Simulation summary

DFT-PBEsol run on C4HfSi2Ta (#156) finished: elastic constant C33 = 374.7 GPa, elastic constant C44 = 23.75 GPa, Poisson's ratio (Voigt–Reuss–Hill average) = 0.359, polycrystalline longitudinal sound velocity = 5.949 km/s, transverse sound velocity v_t of the polycrystalline aggregate = 2.787 km/s, elastic-constant Debye temperature T_D = 402.3 K